chalcopyrite GaCuSe2; DD-r2SCANH with spin-orbit coupling; bandgap difference (lowest direct − fundamental, DD-r2SCANH): 0.00 eV
Be13Si3B6C2 [P-4m2], (104) surface; r2SCAN (remark: may be polar); E_surf: 1.40 J m⁻²
GaTi2TaO8 [P2/c], (210) surface; r2SCAN; E_surf: 1.31 J m⁻²
GaCoMn2Hf2 [C2/m]; r2SCAN; energy gain ΔE of the spin-spiral (SS) state vs. the lowest collinear state: 0.0 meV per magnetic atom; turn angle per unit length of the magnetic spiral: 0 ° per nm; departure from collinearity between the closest mutually rotated neighbouring moments in the spiral: 0.00 degrees; fraction of the spin-twist energy cost canceled by competing exchange interactions: 35 %
RuFe2MgO6 [R3]; r2SCAN; crystallographic density Dx: 5.42 g/cm3; decomposition energy ΔEd (compound minus competing phases): 82 meV atom⁻¹; cohesive energy per atom: 5.17 eV/atom
SrZnSn [P63/mmc]; r2SCAN; bulk modulus B0: 43 GPa
Al2MgO4 [C2221]; r2SCAN; net spin moment: 0.00 μB per atom
SnZr2MgO6 [R3]; r2SCAN+rVV10; net spin moment: 0.00 μB per atom